First-principles data

[DFT-PBE] tetragonal ZrH2 (I41/amd): density of states within about 0.2 eV of the Fermi level = 0.483 states/eV per atom
[MACE-MPA-0 (machine-learned potential)] rhombohedral Fe2PtNi (R3m): volume = 13.0 Å³ per atom
[LAK] rock-salt CaTe (Fm-3m): formation energy = -1.74 eV per atom; vs measured: formation enthalpy -272.1 kJ/mol
[TPSS] hexagonal TiO2 (P6222): electron effective mass = 1.18 electron masses; vs measured: TiO2 (anatase, I41/amd): electron mass 1 m_e (single crystal)
[GLLB-SC] orthorhombic PbZrO3 (Amm2), (001) in-plane biaxial strain of -3%: hole mass (harmonic mean over directions) = 0.700 m_e
[DFT (r2SCAN)] VHfZrNbO8 (I-4), at 4.5 GPa: change in volume = -2.226 %
[DFT-PBEsol] Hf2Zr3O10 (I4/mmm), +3.6% biaxial strain in the (001) plane: hole mass (harmonic mean over directions) = 0.697 m_e, energy relative to the unstrained cell = 50.38 meV/atom, mean in-plane stress, positive in tension = 20.12 GPa
[DFT-PBEsol] fluorite-type CoSi2, (001) in-plane biaxial strain of +2%: lowest optical phonon at the zone centre (negative if imaginary) = 314.1 cm⁻¹
[DFT-PBE] tetragonal Cs2CuInBr6 (I4/mmm), (110) in-plane biaxial strain of -0.75%: electron effective mass = 1.01 electron masses
[MACE-MPA-0 (machine-learned potential)] orthorhombic ordered Sn0.5Ge0.5S (Pmn21) (remark: doubtful: it includes the strain energy of another functional's geometry): formation energy = -0.34 eV per atom
[SevenNet-0 (machine-learned potential)] tetragonal Ba2ZrSnO6 (P4/mmm): elastic constant C44 = 80.86 GPa
[DFT-PBE] hexagonal Na3P (P63/mmc): calculated smallest direct gap = 0.455 eV
[revPBE] Heusler AuCuZn2 (Fm-3m) (remark: without LO-TO splitting): highest zone-center phonon = 195 cm⁻¹
[PET-MAD-S 1.6 (machine-learned potential)] monoclinic ordered Ta0.5Nb0.5P2 (Cm): volume = 16.1 Å³ per atom
[DFT-PBE] Ba2BiSbO6 (Fm-3m), +2% uniaxial strain along [111]: electron effective mass = 0.29 electron masses
[EAM (force field)] rhombohedral Ti3Mo3Co7 (R3m): volume = 13.8 Å³ per atom